First-principles data

Q: What does B3PW91 give for C12H12N2Te2 in P-1?
A: The calculated electronic band gap is 2.7 eV.

Task: estimate the DFT (r2SCAN) result for Zr2FeSi2 in C2/m (-1.5% uniaxial strain along [001]).
Answer: calculated electronic band gap 0.0 eV

Task: estimate the PET-OMat-S+D3(BJ) (machine-learned potential) result for AgZnCdTlS4 in Aem2.
Answer: V/N 24 Å^3/atom

Task: estimate the DFT (LDA) result for monoclinic MgWO₄ (remark: doubtful).
Answer: hole effective mass m_h* harmonically averaged over directions 3.780 m_e

Q: What does BLYP give for Rh3PtCu4 in P2/m (at 12 GPa)?
A: The calculated electronic band gap is 0.0 eV.

Task: estimate the MACE-MPA-0 (machine-learned potential) result for Rb₂KIn₃Sb₂ in R3̄m.
Answer: E_f -0.2 eV atom⁻¹

Task: estimate the DFT (PBEsol) result for UPtP2 in P4/nmm (remark: without LO-TO splitting).
Answer: highest Γ-point phonon frequency 344 cm-1

Task: estimate the DFT (r2SCAN) result for TiMnRuAl in F4̄3m (up-up-down-down spin configuration) (remark: doubtful: it includes the strain energy of another functional's geometry).
Answer: energy relative to the ferromagnetically initialized state 63.24 meV per Mn atom